Computed values

According to rev-vdW-DF2, TaH2Cp2 adsorbed on N-terminated ε-TaN(10-11) (remark: an adsorbate's ring lies on the surface, and has nearly left its metal) has a shortest Ta-N distance (adsorbate Ta, surface N) of 2.15 Å, a minimum Ta-Ta bond length between adsorbate and surface of 2.92 Å, a shortest C-Ta distance (adsorbate C, surface Ta) of 2.23 Å, a shortest H-Ta distance (adsorbate H, surface Ta) of 1.86 Å, a max. Ta-C bond length (adsorbate) of 2.72 Å and a max. Ta-H bond length (adsorbate) of 2.02 Å.
At the LAK on r2SCAN geometries level, a Zn atom (neighbours O at 1.88, 2.08 and 2.11 Å; H at 1.63 Å; nearest metal Ga at 2.66 Å; 1.35 Å from the defect) at an O vacancy holding one H (charge -1; as H on metal; the missing O was bonded to 2 Ga and 2 Zn; nearest metals Zn at 1.3 Å, Ga at 1.9 Å, Ga at 2.4 Å, Zn at 2.5 Å and Zn at 2.9 Å) in a-InGaZnO (In:Ga:Zn = 1:1:4) (remark: such values missed their lab check; a learned potential made the glass; metals trap two of the electrons, and in HSE06 such forms are almost never as stable as charge +1) shows a QCC C_Q for Zn-67 of -34.2 MHz and an asymmetry parameter η of the electric field gradient tensor of 0.34.
According to RPBE//rev-vdW-DF2, the bond-breaking step CH3CH2I* → CH3CHI* + hydrogen adatom on molybdenum (110) with a preadsorbed N(CH3)2 density of 4.5 nm⁻² (1.12 nm² surface supercell) (remark: the layer rearranges into a higher form than its reference, and a lower one may exist; a reactant or product has no intact minimum; further bonds break past the saddle) has an Ea,app (from the gas-phase reactant) of 3.24 eV.
At the HSE06 on r2SCAN geometries level, a Ga atom (bonded to 4 O; 3.86 Å from the defect) at interstitial H (charge -1; as H on metal; nearest metals Ga at 1.6 Å, In at 2.1 Å, Ga at 3.0 Å, Ga at 3.0 Å and Ga at 3.3 Å) in amorphous In-Ga oxide (In:Ga = 1:5) (remark: such values missed their lab check; a learned potential made the glass; usually not the lowest form at this charge) shows a nuclear quadrupole coupling constant C_Q of ⁷¹Ga of 10.7 MHz.
According to TASK, O interstitial near the amorphous HfO2/amorphous Al2O3 interface (at a depth of 0.3 Å in amorphous Al2O3 from interface 2, first shell of 2 Al + 1 Hf for defect charge 0 and 2 Al + 1 Hf for -2) (remark: one site in one model; shallow levels aren't counted; includes a wider rearrangement of the stack; the defect moves or rebonds away from this site) has a stable charge state q at EF = EV (amorphous HfO2) of 0.00 e and a charge state of lowest formation energy at the conduction band minimum of amorphous HfO2 of -2 e.
At the HSE level, a molybdenum-for-tin substitution (Mo_Sn) in rutile tin(IV) oxide (space group P42/mnm) (charge +1, spin 1/2, about D2h symmetry, nucleus: O with 1 Mo at 1.95 Å and 2 Sn at 2.15 Å, 1.95 Å from the atom with the most spin, mean of 2 alike) shows a principal component of A(¹⁷O) with the smallest absolute value of 0.40 MHz, a ¹⁷O A-tensor eigenvalue of intermediate magnitude of 1.94 MHz, an oxygen-17 hyperfine interaction tensor eigenvalue farthest from zero of 5.71 MHz and an A_iso^core(¹⁷O) of -2.67 MHz.
According to PBEsol ΔSCF on r2SCAN+rVV10 geometries, an N atom (in H3N2; bonded to H and N, and to Ga of the surface; accepting an H bond from N) of the adsorbed product of the step NH2* + N2H4 → NHNH2* + NH3 on GaN(10-10) surface with every topmost Ga capped by one NH2 and every topmost N by one H (coverage = 1.01/nm2) (remark: not checked against measurements; the product may have lower forms) has a N 1s core-electron binding energy shift (ΔCEBE) relative to N bound to 2 H and N in an isolated N2H4 molecule of -3.15 eV.
According to PBEsol on HSE06 geometries, C on Al's site next to F on O's site in alpha-Al2O3 (space group R-3c) (charge +1, spin 1/2, about C1 symmetry, nucleus: F with 3 Al at 1.85 to 2.11 Å, part of the defect, 2.97 Å from the atom with the most spin) has a net spin within the atom's Voronoi cell of 0.002 electrons.
At the r2SCAN+rVV10 level, the reaction Ga* + 3 F* + 2 H2O(g) → Ga vacancy + GaF(OH)2(g) + 2 HF(g) at a top Ga atom (originally bonded to 5 F) on GaF3(01-12) (5-fold-coordinated site) (surface unit cell of 2.01 nm²) (remark: this method missed its lab check on which materials etch) shows an overall reaction energy, normalised to the number of atoms removed of 5.14 eV.
According to r2SCAN on HSE06 geometries, the titanium-calcium pair (Ti_Ga–Ca_Ga) in beta-gallia (space group C2/m) (charge +1, spin 1/2, on the Ga site with 6 O at a mean 2.00 Å and the Ga site with 6 O at a mean 2.00 Å, about C1 symmetry, nucleus: Ti with 6 O at 1.81 to 2.11 Å, part of the defect, 5.12 Å from the atom with the most spin) has a net spin within the atom's Voronoi cell of 0.000 electrons.
At the r²SCAN level, an O atom (bonded to 2 In and 1 Ga; to 3 In and 1 Ga without the defect; 2.52 Å from the defect) at an O vacancy (charge +2; the missing O was bonded to 3 In; nearest metals In at 2.3 Å, In at 2.6 Å, Ga at 2.9 Å, In at 3.3 Å and Ga at 3.4 Å) in amorphous In-Ga-O with In:Ga = 2:1 (remark: not checked against measurements; a learned potential made the glass; without the cell's charged background, about 0.2 eV higher per unit of positive charge; with the core hole its sign may differ) shows an initial-state contribution to the O 1s binding energy shift from the average over O atoms in the defect-free film of -0.14 eV and an O 1s BE shift (initial state only, same atom, defective minus pristine) of -0.16 eV.
According to PBEsol ΔSCF on r2SCAN+rVV10 geometries, a surface Ni atom (bonded to H and 4 Si, and to Si of the adsorbate; 0.2 Å above the adsorbate-free surface's top heavy atom) beside intact adsorbed SiH3(NEt2) on bare NiSi(010), in the setting Pnma, whose b is the shortest axis (coverage 0.89 per nm²) (remark: its lab check passed, but had no case like this; the thin slab distorts; the surface is metastable, as it has a lower form; its calibration, in a metal, may not carry over) has a Ni 2p3/2 BE (vs. EF, one-point calibration to experiment) of 853.68 eV.
At the HSE level, a Si dangling bond (backed by two Si and one Ge, a centre of the Pb family) with added OH near the interface of SiO2 on Si0.5Ge0.5(001) strained to Si (0.9 Å into the Si0.5Ge0.5 from interface 1) (remark: one site in one model; the site was built around H, so may be tight; a lower structure may be missing; includes a wider rearrangement of the stack; not checked against measurements) shows an EB vs. free OH radical, positive if bound, constant charge 0 of 4.84 eV, an energy released on binding a free OH radical, EF at the VBM of Si0.5Ge0.5 of 4.84 eV, an energy to remove the bound OH as a free radical, with EF at mid-gap of Si0.5Ge0.5 of 4.77 eV and an Eb(OH) relative to the isolated OH radical, Eb > 0 if bound, EF = EC of Si0.5Ge0.5 of 4.40 eV.
At the DFT-LDA level, a bilayer of WSSe (S-W-Se from the bottom) on WSSe (Se-W-S from the bottom) in AbA AbA stacking (at +2% biaxial strain, sites lettered from the bottom, anions in capitals) (remark: not checked against measurements) shows a ΔE relative to AbA BcB stacking of 75.90 meV per unit cell and a d_int (distance between the layers' facing atomic planes) of 3.647 Å.
At the r2SCAN on HSE06 geometries level, the hydrogen-magnesium pair (H_i–Mg_Al) in aluminium nitride (charge -1, spin 1/2, about Cs symmetry, nucleus: Al with 4 N at 1.87 to 1.90 Å, 4.0 Å from the atom with the most spin) (remark: this charge is never the stable one; the isotropic part lacks core polarization) shows a ²⁷Al isotropic hyperfine coupling constant of 28.4 MHz and a ²⁷Al anisotropic hyperfine constant b (A∥ = a + 2b) of 2.34 MHz.
At the r2SCAN+rVV10 level, one NH3 molecule in amorphous SiCN:H dielectric whose H atomic fraction is 21% (represented by Si46N32C26H28) (at one cell's bottleneck, in a ring of 10 Si, 6 C and 4 N atoms, centred 1.79 Å from the nearest atom of the undisturbed glass, closest contact H to N 1.85 Å, at the transition state) (remark: the glass is a bond-switching model; for the intact gas, which may also react with the glass) shows a harmonic vibrational frequency of the guest's highest mode with the glass atoms frozen of 3500 1/cm, a harmonic wavenumber ν̃ of the 2nd highest guest mode in a rigid glass matrix of 3470 1/cm, an ω_harm of the guest (3rd highest mode, fixed host) of 3380 1/cm, a 4th highest harmonic frequency of the guest (host atoms fixed) of 1680 1/cm, a 5th highest harmonic frequency of the guest (host atoms fixed) of 1640 1/cm and a 6th highest harmonic frequency of the guest (host atoms fixed) of 1140 1/cm.
According to HSE, interstitial Si in alpha-quartz GeO2 (space group P3121) (remark: a lower state may be missing; a charge may not be stable; the guest may have taken a host atom's site; this method missed its lab check on levels) has a zero-phonon energy for electron capture at a centre of charge +3 of 4.19 eV, an E_rel (e⁻ capture at q = +3) of 1.40 eV, a mean phonon energy of the q → q − 1 electron-capture transition with q = +3 of 58 meV, a S (Huang–Rhys, lower bound) for e⁻ capture at q = +3 of 24.1, a classical nonradiative multiphonon (NMP) barrier for electron capture in charge state +3 of 1.39 eV and a vertical emission energy for radiative electron capture by the +3 state of 2.79 eV.
At the RPBE//r2SCAN+rVV10 level, the reaction Br(g) → Br(surface) on GaAs(110) slab, initially bare, with Br surface coverage of 5.9 atoms per square nanometre (surface unit cell of 1.35 nm²) (remark: r2SCAN+rVV10 missed its lab check on metals; a rebuilt layer, which a real surface needn't reach) shows a coverage-averaged reaction energy, 0 → this coverage of -2.32 eV.
According to HSE, the vacancy-scandium pair (V_O–Sc_Hf) in ordered Hf0.5Zr0.5O2 (space group Pc) (O site, 2 Hf + 1 Zr neighbours at a mean 2.11 Å, net moment 0 μB at charge +1 and 1 μB at charge 0) (remark: from an extrapolated curve; such barriers missed their lab check, and real ones can be far lower) has a classical barrier to electron trapping by the defect in charge state +1, from configuration-coordinate curves of 0.06 eV.
At the r²SCAN level, an O atom (bonded to 2 In and 2 Zn; 3.76 Å from the defect) at interstitial H (charge +1; as a hydroxyl; nearest metals Zn at 2.3 Å, Zn at 2.4 Å, In at 2.6 Å, In at 2.8 Å and In at 2.9 Å) in amorphous In-Zn oxide (In:Zn = 1:3) (remark: not checked against measurements; a learned potential made the glass; without the cell's charged background, about 0.2 eV higher per unit of positive charge; with the core hole its sign may differ) shows an initial-state contribution to the O 1s binding energy shift from the average over O atoms in the defect-free film of 0.22 eV and an O 1s BE shift (initial state only, same atom, defective minus pristine) of 0.04 eV.
According to r²SCAN, an O atom (bonded to 1 In and 2 Ga; 3.36 Å from the defect) at an O vacancy (charge +2; the missing O was bonded to 1 In and 2 Ga; nearest metals In at 2.3 Å, Ga at 2.3 Å, Ga at 2.4 Å, In at 2.9 Å and In at 3.4 Å) in a-InGaZnO (In:Ga:Zn = 3:2:1) (remark: not checked against measurements; a learned potential made the glass; includes a lasting rearrangement of the glass; without the cell's charged background, about 0.2 eV higher per unit of positive charge; with the core hole its sign may differ) has an initial-state contribution to the O 1s binding energy shift from the average over O atoms in the defect-free film of 0.15 eV and an O 1s BE shift (initial state only, same atom, defective minus pristine) of 0.29 eV.
According to DD-RSH-CAM, an iridium-for-magnesium substitution (Ir_Mg) in normal spinel magnesium aluminium oxide (remark: this charge state isn't settled) has a nearest-neighbor Ir-O distance (charge state +5) of 1.77 Å and an Ir off-site displacement, q = +5 of 0.01 Å.
At the LAK on r2SCAN geometries level, an In atom (bonded to 4 O; to 5 O without the defect; 3.89 Å from the defect) at interstitial H (charge -1; as a hydroxyl; nearest metals In at 2.6 Å, In at 2.6 Å, In at 2.9 Å, In at 3.2 Å and In at 3.5 Å) in amorphous In-Ga oxide (In:Ga = 3:1) (remark: such values missed their lab check, which had only other elements; a learned potential made the glass; metals trap two of the electrons, and in HSE06 such forms are almost never as stable as charge +1) shows a ¹¹⁵In nuclear quadrupole coupling constant (C_Q) of -263 MHz.
According to HSE, an osmium-for-zirconium substitution (Os_Zr) in monoclinic zirconium oxide (space group P21/c) (charge +2, spin 1, about C1 symmetry, nucleus: O with 1 Os at 1.93 Å and 2 Zr at 2.19 to 2.21 Å, 1.93 Å from the atom with the most spin) has a ¹⁷O hyperfine coupling (Axx + Ayy + Azz)/3 of -6.56 MHz, a ¹⁷O anisotropic hfi parameter (A∥ − a)/2 of -10.6 MHz, a CQ(¹⁷O) of -6.15 MHz, a ηQ of 0.25, a net spin within the atom's Voronoi cell of 0.179 electrons and a Ns↑ − Ns↓ in the atom's PAW sphere of 0.003 electrons.